DFT results

Ta(N(CH3)2)5/Si2H6 thermal ALD of TaSi2 on Si-terminated TaSi2(10-12), doses: 10 Pa for 2 s then 100 Pa for 10 s, with 5 s purges by a mean-field microkinetic model on rev-vdW-DF2 (worse than guessing on published processes) (remark: this model missed its lab check; the model has no sink for the precursor's carbon, so any that stays limits growth; saturation is unsure, as dense layers rebuild the surface; no growth of TaSi2, with solid Si3N4 favoured; that may be false, as this functional puts deposition too far uphill) → net growth per cycle of silicon at a deposition temperature of 100 °C 0.00 atoms/nm², net growth per cycle of tantalum at a deposition temperature of 100 °C 0.00 atoms/nm²